Q: What does DFT (r2SCAN) give for cubic Ti6SnSb (#200)?
A: The avg. Bader charge (Ti) is 0.60 e, the avg. Bader charge (Sn) is -1.78 e and the avg. Bader charge (Sb) is -1.80 e.

Task: estimate the DFT (r2SCAN) result for hexagonal Ti4AuZnN2 (#187).
Answer: PDOS(EF) of titanium 3d orbitals per eV per atom of Ti 0.62, PDOS(EF) of gold 5d orbitals per eV per atom of Au 0.076, PDOS(EF) of zinc 3d orbitals per eV per atom of Zn 0.020 and PDOS(EF) of nitrogen 2p orbitals per eV per atom of N 0.034

Task: estimate the DFT (r2SCAN) result for monoclinic La4IrPt2 (#12).
Answer: distance between the nearest lanthanum and platinum atoms 2.91 Å and distance between the nearest lanthanum and iridium atoms 2.94 Å

Task: estimate the DFT (r2SCAN) result for cubic copper(I) tetracyanoborate (#215).
Answer: convex hull distance ΔE_hull 492 meV per atom, E_coh 5.76 eV atom⁻¹ and ρ_calc 1.90 g/cm³
As measured, it has a density of 1.849 g/cm³ (from X-ray cell).